Computed values

When an InSe(010) slab in Pnnm, #58 (thickness t = 22.2 Å) is calculated with PET-MAD-S 1.6 (machine-learned potential), the surface energy per unit area is 0.78 J m-2.
We ran r²SCAN on an IrZr2(101) slab in I4/mcm, #140 (thickness t = 6.4 Å) (remark: doubtful: it includes the strain energy of another functional's geometry) and found that its surface energy per unit area is 1.87 J m-2.
When an AlBN2(010) slab in Pmn21, #31 (thickness t = 20.2 Å) is calculated with PBEsol, the surface energy per unit area is 5.66 J m-2.
When a hexagonal Gd2O3(0001) slab in P-3m1, #164 (thickness t = 5.8 Å) is calculated with PET-OMat-S (machine-learned potential), the surface energy per unit area is 0.70 J m-2.
We ran LDA on a Mo3W(0001) slab in R-3m, #166 (thickness t = 5.4 Å) (remark: doubtful: it includes the strain energy of another functional's geometry) and found that its surface energy per unit area is 3.63 J m-2.
We ran MACE-MPA-0+D3(BJ) (machine-learned potential) on an As2Ga3Sb(010) slab in Cc, #9 (thickness t = 10.7 Å) and found that its surface energy per unit area is 0.70 J m-2.
We ran PET-MAD-S 1.6 (machine-learned potential) on the (11-20) surface of ZnSiN2 in P3m1 (4.6 Å film) and found that its surface energy per unit area is 1.50 J m-2.
When a S2SeZn3(11-20) slab in P3m1, #156 (thickness t = 3.9 Å) is calculated with PET-OMat-S (machine-learned potential), the surface energy per unit area is 0.27 J m-2.
When a GaInN2(10-10) slab in R-3m, #166 (thickness t = 3.6 Å) is calculated with PBE (remark: doubtful: it includes the strain energy of another functional's geometry), the surface energy per unit area is 1.42 J m-2.
We ran PET-OMat-S (machine-learned potential) on a CNTi2(10-10) slab in R-3m, #166 (thickness t = 4.3 Å) and found that its surface energy per unit area is 3.10 J m-2.
When the (110) surface of Cu in Fm-3m (7.5 Å film) is calculated with MACE-MPA-0 (machine-learned potential), the surface energy per unit area is 1.51 J m-2. When Cu (Fm-3m) is measured, the mean surface energy is 1.7 J/m² (solid-vapor).
We ran PET-OMat-S (machine-learned potential) on a PbSSe2Sn2(10-10) slab in P-3m1, #164 (thickness t = 3.6 Å) and found that its surface energy per unit area is 0.35 J m-2.